crystal; case; theory; remark; result
reactant-side complex (gas-phase oxidative addition, IrCl(CO)₂ + CH₄ → IrH(CH₃)Cl(CO)₂); singlet; ωB97X-D3(BJ); -; "relative entropy at 298 K and 1 bar (vs. separated reactants) -136.9 J/(mol K); d(Ir–H) of the additional bond between the reactants 2.09 angstrom; MBO of the extra Ir–H bond between the two reactants 0.13; sum of Hirshfeld charges on the atoms of the first reactant -0.16 e"
precursor complex in the gas-phase ligand metathesis of IrH₂F₄ with AlH₃ giving IrH₃F₃ and AlH₂F; doublet; ωB97X-D3(BJ); a species has a lower, rearranged form; relative entropy at 298 K and 1 bar (vs. separated reactants) -141.3 J/(mol K)
the reactant complex of the gas-phase abstraction Al(C2H5)3 + H → Al(C2H4)(C2H5)2 + H2; doublet; ωB97X-D3(BJ); -; "relative entropy at 298 K and 1 bar (vs. separated reactants) -81.4 J/(mol K); d(Al–H) of the additional bond between the reactants 1.60 angstrom; MBO of the extra Al–H bond between the two reactants 0.95; sum of Hirshfeld charges on the atoms of the first reactant 0.19 e; spin density summed over the first reactant's atoms 0.98"
product-side complex of the gas-phase protolysis Al(N(CH₃)₂)3 + HBr = Al(N(CH₃)₂)2Br + HN(CH₃)₂; singlet; ωB97X-D3(BJ); -; "relative entropy at 298 K and 1 bar (vs. separated reactants) -135.9 J/(mol K); sum of Hirshfeld charges on the atoms of the first reactant 0.12 e"